{"compound": "ordered Hg0.5Zn0.5Se0.5S0.5", "space_group": "Cc", "system": "-2.4% uniaxial strain along [010]", "method": "MACE-MPA-0 (machine-learned potential)", "lowest optical phonon at the zone centre (negative if imaginary) [cm⁻¹]": 34.00}